First-principles data

Within one-shot HSE06 on r2SCAN+rVV10 orbitals and geometries, an isolated slab with 6 metal-atom layers built from bulk P42/nmc Hf0.5Zr0.5O2 in the (101) orientation (3.6 × 3.6 × 5.2 Å indexing cell, Hf,Zr alternating planes, bare, 1 Ca_Hf with 1 V_O per 45 Å² cell, dopants in the sub-surface cation layer) (remark: the same calculation in r2SCAN+rVV10 missed its lab check; the doped film is only metastable; the doped film is only metastable with the dopants in the middle; includes a rearrangement of a face with the dopants in the middle) is found to have a segregation energy per Ca atom from the film center, negative if favored of -0.865 eV per Ca.
Within r2SCAN on r2SCAN+rVV10 geometries, a free-standing (10-10) film of 6 cation layers cut from wurtzite (P63mc) ZnO (2×1 cell, bare, doped with 1 Ca for Zn per 34 Å² cell, dopants in the second cation layer) (remark: the same calculation in r2SCAN+rVV10 missed its lab check) is found to have a segregation energy per Ca atom from the film center, negative if favored of 0.011 eV per Ca.